Simulation summary

[DFT (PBEsol)] (101) surface of α-cristobalite SiO₂ with 4.9 Q³ silanols/nm², band of the rock of CH3 bonded to C (mixed with the wag of CH2 bonded to C and Si; one mode per cell) at the reacting site after the step O-H* + Si(nPr)(OMe)3 → O-Si(nPr)(OMe)2* + MeOH, 1.6 nm² cell (remark: such values missed their lab check in r2SCAN+rVV10; the product may have lower forms): harmonic frequency = 998 cm⁻¹
[r²SCAN+rVV10] Si(100)-(2×1), with one H on each dimer atom, band of the twist of CH2 bonded to C and Si (mixed with the rock of CH3 bonded to C; the higher in wavenumber of 2 such; one mode per cell) at the reacting site after the step Si-H* + Si(nPr)Cl3 → Si-Si(nPr)Cl2* + HCl, 1.2 nm² cell (remark: the product may have lower forms): harmonic frequency = 1225 cm⁻¹, harmonic frequency with H replaced by D = 994 cm⁻¹
[DFT (PBEsol)] β-Si3N4(0001) with 6.0 NH2 and 6.0 NH per nm², band of the antisymmetric N-H stretch of NH2 bonded to Si (one mode per cell) at the reacting site before the step N-MoF5* + N2H4 → N-MoF4(NHNH2)* + HF (earlier: MoF6 binds at N-H and loses F as HF; one surface proton had also moved), 1.5 nm² cell (remark: such values missed their lab check in r2SCAN+rVV10): harmonic frequency = 3504 cm⁻¹
[RPBE at r²SCAN's lattice] alpha-Al2O3 (R-3c), Ge on Al's site next to interstitial H, charge -1, C3 symmetry, local vibrational mode: the highest of 2, mainly a stretch of Ge-H (remark: rough, as the stretch pulls hard on its neighbours): harmonic vibrational frequency = 2433 cm⁻¹
[RPBE at r²SCAN's lattice] monoclinic HfO₂, pair made of a calcium substitutional on hafnium and a silicon substitutional on hafnium, charge -2, C1 symmetry, local vibrational mode: the highest of 2, mainly a stretch of O-Si (remark: its lab check passed, but had no case like this; the structure may be metastable in r2SCAN): harmonic vibrational frequency = 973 cm⁻¹
[ωB97X-D3(BJ)] gaseous SbFCl2, name: dichlorofluoroantimony: ω_1 (harmonic, 6 modes in ascending order) = 130 cm⁻¹, ω_2 (harmonic, 6 modes in ascending order) = 170 cm⁻¹, ω_3 (harmonic, 6 modes in ascending order) = 191 cm⁻¹, ω_4 (harmonic, 6 modes in ascending order) = 384 cm⁻¹, ω_5 (harmonic, 6 modes in ascending order) = 401 cm⁻¹, ω_6 (harmonic, 6 modes in ascending order) = 641 cm⁻¹
[r²SCAN+rVV10] pristine Ru(0001), band of the symmetric Ru-C stretch of CH3 bonded to three Ru (mixed with the skeletal bend at Ru bonded to C and 9 Ru; one mode per cell) at the reacting site before the step Me* + H* → CH4 (earlier: CH4 dissociates at a bond to H), 1.0 nm² cell (remark: such values missed their lab check in r2SCAN+rVV10): harmonic frequency = 385 cm⁻¹, harmonic frequency with H replaced by D = 365 cm⁻¹
[r²SCAN+rVV10] otherwise hydrogen-terminated 4H-SiC(0001) surface, band of the Si-H stretch of SiH bonded to three C (one mode per cell) at the reacting site before the step Cl* + H* → HCl(g) (at two neighbouring top atoms (Si-Cl and Si-H)), 1.0 nm² cell: harmonic frequency = 2193 cm⁻¹, fundamental frequency in the Morse oscillator model = 2116 cm⁻¹, harmonic frequency with H replaced by D = 1577 cm⁻¹
[PBEsol at r²SCAN's lattice] InGaZnO₄ (P2/m), pair made of a silicon substitutional on gallium and an oxygen interstitial, Ga and Zn ordered in rows, charge -1, C1 symmetry, local vibrational mode: the 3rd highest of 4 (remark: its lab check passed, but had no case like this): harmonic vibrational frequency = 768 cm⁻¹